First-principles data

* amorphous indium gallium zinc oxide with an atomic ratio of In:Ga:Zn = 5:1:6, O atom (bonded to 2 In and 2 Zn at 1.92 to 2.31 Å), defect-free, quenched sample 7: r²SCAN (remark: such values missed their lab check; a learned potential made the glass) ¹⁷O quadrupole coupling constant (C_Q) 2.70 MHz, EFG asymmetry parameter η 0.30
* amorphous In-Ga-Zn oxide (In:Ga:Zn = 1:3:2), O atom (bonded to 1 In and 2 Ga; 3.63 Å from the defect) at an O vacancy (charge +2; the missing O was bonded to 1 In, 2 Ga and 1 Zn; nearest metals In at 2.0 Å, Ga at 2.3 Å, Zn at 2.4 Å, Ga at 2.4 Å and In at 2.7 Å): r²SCAN (remark: such values missed their lab check; a learned potential made the glass; includes a lasting rearrangement of the glass) ¹⁷O quadrupole coupling constant (C_Q) 4.11 MHz, EFG asymmetry parameter η 0.34
* amorphous In-Ga-Zn oxide (In:Ga:Zn = 3:1:1), O atom (neighbours In at 2.11 Å (which has 5 O), In at 2.13 Å (6 O), In at 2.24 Å (5 O), In at 2.45 Å (7 O); 2.63 Å from the defect) at interstitial H (charge -1; as H on metal; nearest metals Zn at 1.6 Å, In at 2.0 Å, In at 2.7 Å, Ga at 3.1 Å and In at 3.4 Å): LAK on r²SCAN geometries (remark: such values missed their lab check; a learned potential made the glass; usually not the lowest form at this charge) ¹⁷O quadrupole coupling constant (C_Q) 2.84 MHz, EFG asymmetry parameter η 0.77
* amorphous In-Zn mixed oxide with a molar In-to-Zn ratio of 1:5, O atom (bonded to 4 Zn; 2.67 Å from the defect) at interstitial H (charge -1; as H on metal; nearest metals Zn at 1.7 Å, Zn at 1.7 Å, Zn at 1.7 Å, Zn at 3.3 Å and Zn at 3.4 Å): r²SCAN (remark: such values missed their lab check; a learned potential made the glass; usually not the lowest form at this charge; the sign means little, as η is near 1) ¹⁷O quadrupole coupling constant (C_Q) -2.93 MHz, EFG asymmetry parameter η 0.90
* amorphous In-Ga mixed oxide with a molar In-to-Ga ratio of 1:2, O atom (bonded to 1 In and 2 Ga; 3.68 Å from the defect) at interstitial H (charge -1; as a hydroxyl; nearest metals Ga at 2.3 Å, Ga at 2.5 Å, In at 2.5 Å, Ga at 2.9 Å and In at 3.0 Å): HSE06 on r²SCAN geometries (remark: such values missed their lab check; a learned potential made the glass; metals trap two of the electrons, and in HSE06 such forms are almost never as stable as charge +1; includes a lasting rearrangement of the glass) ¹⁷O quadrupole coupling constant (C_Q) 4.70 MHz
* amorphous InGaZnO4 of low density (5.24 g/cm³), O atom (bonded to 2 In and 1 Ga; 3.42 Å from the defect) at an O vacancy with one H 3.7 Å away (charge -1; as H on metal; the missing O was bonded to 1 In and 2 Zn; the metals nearest to the vacant site are In at 1.7 Å, Zn at 1.8 Å, Zn at 1.9 Å, Zn at 2.5 Å and Zn at 3.2 Å): r²SCAN (remark: such values missed their lab check; a learned potential made the glass; metals trap two of the electrons, and in HSE06 such forms are almost never as stable as charge +1) ¹⁷O quadrupole coupling constant (C_Q) 5.54 MHz, EFG asymmetry parameter η 0.60
* amorphous Ga-Zn oxide (Ga:Zn = 5:1), O atom (bonded to 1 Ga and 2 Zn at 1.81 to 1.96 Å), defect-free, quenched sample 6: r²SCAN (remark: such values missed their lab check; a learned potential made the glass) ¹⁷O quadrupole coupling constant (C_Q) 5.33 MHz, EFG asymmetry parameter η 0.30
* amorphous In-Zn mixed oxide with a molar In-to-Zn ratio of 1:2, O atom (bonded to 1 In and 3 Zn; 3.68 Å from the defect) at interstitial H (charge +1; as a hydroxyl; nearest metals Zn at 2.2 Å, In at 2.5 Å, In at 2.7 Å, Zn at 2.8 Å and Zn at 2.9 Å): r²SCAN (remark: such values missed their lab check; a learned potential made the glass) ¹⁷O quadrupole coupling constant (C_Q) -2.98 MHz, EFG asymmetry parameter η 0.17